B3LYP-D4/C-PCM run on fourth transition state in the aqueous cleavage of the Ge-O bond of GeF3-OSiH3 (a cluster model of SiGe's oxide) by F⁻, 3 further explicit waters, etchant at 1 mol/L, associative path; at this point: Ge-O breaks finished: Ge-O distance (bond to the leaving group) = 3.066 Å, magnitude of the imaginary frequency = 64 cm-1
B3LYP-D4/C-PCM run on the second intermediate in the aqueous cleavage of the Ge-O bond of Ge(OH)2F-OGe(OH)3 (a cluster model of GeO2) by acid hydrolysis with H3O⁺, 3 further explicit waters, etchant at 1 mol/L, associative path; at this point: adduct finished: Ge-O distance (bond to the leaving group) = 1.921 Å
B3LYP-D4/C-PCM run on second intermediate in the aqueous cleavage of the Ge-O bond of GeCl3-OGeH3 (a cluster model of GeO2) by acid hydrolysis with H3O⁺, 3 further explicit waters, etchant at 1 mol/L, associative path; at this point: adduct finished: Ge-O distance (bond to the leaving group) = 1.851 Å
B3LYP-D4/C-PCM run on third intermediate in the aqueous cleavage of the Ge-O bond of Ge(OH)2F-OSiH3 (a cluster model of SiGe's oxide) by HF, 3 further explicit waters, etchant at 1 mol/L, associative path; at this point: adduct finished: Ge-O distance (bond to the leaving group) = 1.880 Å